First-principles data

Within HSE06 hybrid DFT, an O interstitial in hexagonal La2O3 (P-3m1, trigonal) (spin state with total moment 1 μB for defect charge -1 and 0 μB for defect charge -2) (remark: one charge is never the lowest (negative U); such energies were too low in their lab check) is found to have a vertical transition energy for radiative electron capture, initial charge state -1 of 2.30 eV and a vertical photoionization energy for electron emission from charge state -2 of 4.83 eV.
Mg on Zn's site next to a vacancy of In in InGaZnO4 (P2/m) (with its cations ordered, on the In site with 6 O neighbours at a mean 2.19 Å, net spin 1 μB at charge -2 and 0 μB at charge -3) was studied in r2SCAN meta-GGA (remark: the same atoms are lower as another defect; the pair isn't bound at some charges; such energies were too low in their lab check), where its vertical transition energy for radiative electron capture, initial charge state -2 equals 0.70 eV and its E_abs for hole photoemission to the valence band from q = -2 (vertical) equals 1.09 eV.
Cl on C's site next to interstitial C in 4H-SiC (P63mc) (on the hexagonal site of C, net spin 0 μB at charge +1 and 1 μB at charge 0, in a metastable form at charge +1) was studied in HISS (remark: it has rearranged away from the named sites; such values missed their lab check), where its vertical transition energy for radiative electron capture, initial charge state +1 equals 0.41 eV, its vertical photoionization energy for electron emission from charge state 0 equals 1.54 eV, its Eem for hole capture at q = 0 (vertical, if radiative) equals 2.14 eV and its E_abs for hole photoemission to the valence band from q = +1 (vertical) equals 3.27 eV.
Within r2SCAN meta-GGA, Mn on B's site in cubic BAs (F-43m) (net spin 4 μB at charge 0 and 5 μB at charge -1) (remark: such energies were too low in their lab check) is found to have a vertical transition energy for radiative electron capture, initial charge state 0 of 0.82 eV, a vertical photoionization energy for electron emission from charge state -1 of 0.97 eV, an Eem for hole capture at q = -1 (vertical, if radiative) of 0.41 eV and an E_abs for hole photoemission to the valence band from q = 0 (vertical) of 0.55 eV.